Calculated properties

We ran r2SCAN+rVV10 on cubic SrF2(110) on rhombohedral RbNdS2(10-14), coincidence cell 2 and found that its work of separation W_sep is 0.779 J m⁻², its shortest interatomic distance across the interface is 2.42 Å and its interface dipole Δ is -1.23 eV.